[DFT-PBE] monoclinic AlIn2B3N6 (space group No. 8) (remark: doubtful: it includes the strain energy of another functional's geometry): ΔEf = -0.38 eV/atom
[rVV10] monoclinic PbGeSi6C6Sn2 (space group No. 6), sheet, 1 layer: ΔEf = 0.33 eV/atom
[optB88-vdW] monoclinic Sn2Si5C5 (space group No. 8) (remark: doubtful: it includes the strain energy of another functional's geometry): ΔEf = 0.65 eV/atom
[DFT (r2SCAN)] tetragonal Ta2RuCo (space group No. 123) (remark: not the ground state; doubtful: it includes the strain energy of another functional's geometry): ΔEf = -0.27 eV/atom